First-principles data

PBEsol predicts that cubic mercury(II) telluride [F4̄3m, No. 216] (-1.2% isotropic strain within the (001) plane) has a ΔE vs. the undeformed cell of 1.176 meV per atom and a mean biaxial stress (tension positive) of -0.465 GPa. MACE-MPA-0 (machine-learned potential) gives C54 TiSi2 [Fddd] (-1.2% uniaxial strain along [100]) a ΔE vs. the undeformed cell of 1.488 meV per atom and a uniaxial stress (tension positive) of -2.839 GPa. mBEEF predicts that monteponite (cadmium monoxide) (ε_biax = -2.25% in the (110) plane, all other strains zero) has a ΔE vs. the undeformed cell of 13.35 meV per atom and a mean biaxial stress (tension positive) of -7.699 GPa. SevenNet-l3i5 (machine-learned potential) gives trigonal ZrPd₂O₆ [P3̄1m, No. 162] (ε_[11̄00] = +1%, uniaxial) a ΔE vs. the undeformed cell of 0.679 meV per atom and a uniaxial stress (tension positive) of 1.853 GPa.